Task: estimate the transition-state theory on ωB97M-V//r²SCAN+rVV10 result for the reaction O-H* + Hf(OtBu)4 → O-Hf(OtBu)3* + tBuOH (Hf(OtBu)4 = tetrakis(tert-butoxo)hafnium) at a full inhibitor layer of trimethoxy(propyl)silane (bound by Si(nPr)(OMe)3 + H* → SiC5H13O2* + CH4O; 2.8 per nm²), less one molecule per cell, on amorphous SiO2 surface with an OH density of 4.1 nm⁻² (1.45 nm² cell, gas at 10 Pa) (remark: not checked against measurements; crowded by its periodic images; one patch of a glass that a learned potential made; the slab has a lower form; with estimated vibrations).
Answer: Ea(from adsorbed state, 250 °C) in the Arrhenius rate law 1.36 eV and log k (base 10, k in s⁻¹) for the surface reaction from the adsorbed state at 250 °C -5.0